Within r²SCAN+rVV10, Sr adatom on a free-standing 1H-WS2 monolayer containing a single top-layer S vacancy (where it lands from above) is found to have a Bader charge of Sr of 1.49 e, a Hirshfeld moment of Sr of 0.17 μB, a net spin moment of 2 μB and a shortest Sr-W distance of 3.28 Å.